r2SCAN gives Al12NiY4 (Im-3m, No. 229) a 400–700 nm absorption cross section per volume of a sphere in water in the small-particle limit of 11 μm²/μm³ and a 700–1350 nm absorption cross section per volume of a sphere in water in the small-particle limit of 4.6 μm²/μm³.